compound & case & theory & remark & work function of the uncoated surface [eV] \\
\hline
bare Ir(111) & ordered monolayer of the alcohol C18H38O (R-OH → RO* + ½ H2, R = octadecyl), 4.49 molecules per nm², 2 per cell & optB88-vdW on rev-vdW-DF2 geometries & not checked against measurements; noisy by about 0.05 eV & 5.77 \\
pristine Ni(111) & ordered monolayer of the carboxylic acid C12H24O3 (R-COOH → RCOO* + ½ H2, R = 11-hydroxyundecyl), 3.85 molecules per square nanometre, with 1 in the computational cell & optB88-vdW on rev-vdW-DF2 geometries & not checked against measurements; noisy by about 0.05 eV & 5.39 \\
pristine Pd(111) & ordered monolayer of the carboxylic acid C9H18O2 (R-COOH → RCOO* + ½ H2, R = octyl), 4.36 molecules per square nanometre, with 2 in the computational cell & optB88-vdW on rev-vdW-DF2 geometries & not checked against measurements; r2SCAN+rVV10's magnetism here may be an artefact; noisy by about 0.05 eV & 5.57 \\
pristine Al(111) & ordered monolayer of the phosphonic acid C6H7O3P (R-PO(OH)2 → RPO3* + H2, R = phenyl), 4.84 molecules per square nanometre, with 2 in the computational cell & rev-vdW-DF2 & not checked against measurements & 4.26 \\
pristine Ti(0001) & ordered monolayer of the phosphonic acid C10H6F17O3P (R-PO(OH)2 → RPO3H* + ½ H2, R = 1H,1H,2H,2H-perfluorodecyl), 2.69 molecules per square nanometre, with 1 in the computational cell & rev-vdW-DF2 & not checked against measurements; r2SCAN+rVV10's magnetism here may be an artefact & 4.56 \\
pristine Ag(111) & ordered monolayer of the sulfonic acid C8H18O3S (R-SO3H → RSO3* + ½ H2, R = octyl), 4.63 molecules per square nanometre, with 1 in the computational cell & optB88-vdW on rev-vdW-DF2 geometries & not checked against measurements; noisy by about 0.05 eV & 4.80 \\
bare Cu(100) & ordered monolayer of the thiol C11H25NS (R-SH → RS* + ½ H2, R = 11-aminoundecyl), 5.26 molecules per nm², 2 per cell & optB88-vdW on rev-vdW-DF2 geometries & not checked against measurements; noisy by about 0.05 eV & 4.85 \\
pristine Rh(111) & ordered monolayer of the amine C6H7N (R-NH2 → RNH2*, R = phenyl), 4.6 molecules per square nanometre, with 2 in the computational cell & BEEF-vdW on rev-vdW-DF2 geometries & not checked against measurements & 5.36 \\
pristine Mo(110) & ordered monolayer of the sulfonic acid C6H6O3S (R-SO3H → RSO3* + ½ H2, R = phenyl), 4.09 molecules per square nanometre, with 2 in the computational cell & optB88-vdW on rev-vdW-DF2 geometries & not checked against measurements; noisy by about 0.05 eV & 4.85 \\
pristine Au(111) & ordered monolayer of the amine C8H19N (R-NH2 → RNH2*, R = octyl), 5.49 molecules per square nanometre, with 2 in the computational cell & r2SCAN+rVV10 on rev-vdW-DF2 geometries & not checked against measurements; without the herringbone reconstruction & 5.28 \\